crystal	symmetry	system	theory	remark	result
beta-Si3N4	P63/m	point defect V_N[0] (site 2 of 2), supercell of 28 atoms	PBE+D3	doubtful	M_tot per cell 0.437 μ_B; maximum local spin moment 0.122 μ_B
FeTeO4F	C2/c	-	GGA-PBEsol	not the ground state; doubtful	calculated band gap 0.00 eV